NH2 adsorbed on chlorinated monoclinic HfO2(-111), with 2.3 terminal Cl and 6.9 bridging Cl per nm², coverage 0.76 per nm², intact; RPBE-D3//r2SCAN+rVV10 (remark: not checked against measurements); adsorption energy (negative if bound) -0.65 eV
clean RuAl(110), Al atom (bonded to 2 C, and to 2 Ru of the surface) of intact adsorbed AlHMe2, surface concentration Γ = 1.00 nm⁻²; r2SCAN+rVV10 (remark: partly dissociated, with a bond stretched by over 18%; at best metastable, as a reacted form is lower); bond length Al-C 1.98 Å; shortest bond length Al-Ru (to the surface) 2.56 Å; longest bond length Al-Ru (to the surface) 2.70 Å; height above the adsorbate-free surface's top heavy atom 2.2 Å